PBEsol ΔSCF on r2SCAN+rVV10 geometries run on adsorbate-free W (110) facet, surface W atom (bonded to 10 W, and to Al of the adsorbate; level with the adsorbate-free surface's top heavy atom; one of 2 alike) beside reacted AlCl3 (split into AlCl (on W) and 2 × Cl (on W)), coverage 0.88 per nm² (remark: its lab check passed, but had no case like this; other products may be lower) finished: W 4f7/2 BE (vs. EF, one-point calibration to experiment) = 30.97 eV, W 4f7/2 CLS relative to the substrate component = -0.42 eV